InGa2BP4 in R3m was studied in HSE, where its formation energy per atom equals -0.2 eV per atom. Within DD-RSH-CAM, Cs2BaCd2Se4 in C2/m (+3.6% uniaxial strain along [100], other dimensions held) is found to have a computed energy gap of 3.1 eV. Within LDA, PdCuZn4 in C2/m, No. 12 is found to have a N(E) within ~0.2 eV of EF of 0.278 states/eV per atom. Within r2SCAN+D4, AgZnGaSe3 in Cm, No. 8 (remark: doubtful: it includes the strain energy of another functional's geometry) is found to have a formation energy per atom of -0.6 eV per atom. Within PET-MAD-S 1.6 (machine-learned potential), CsNa2BN2 in I4/mmm is found to have a softest optical mode frequency at q = 0 (negative if unstable) of 102.7 cm⁻¹. Within PET-MAD-S 1.6+D3(BJ) (machine-learned potential), CsPb2F5 in I4/mmm, No. 139 (-0.8% uniaxial strain along [100]) is found to have a strain energy Es of 0.297 meV per atom and a uniaxial stress (tension positive) of -0.602 GPa. Within HSE, magnesium chromate(VI) in Cmcm, No. 63 is found to have a computed energy gap of 3.8 eV. Within HSE, Sc2PN in R-3m, No. 166 is found to have a formation energy per atom of -1.7 eV per atom.